DFT results

cubic LiMnNiSi (space group F-43m, cubic), pair: Li Mn by PET-OMATPES, in a cluster expansion on structures that the potential relaxed and DFT didn't (remark: or higher) -> temperature of full disorder by a learned potential's cluster expansion 4000 K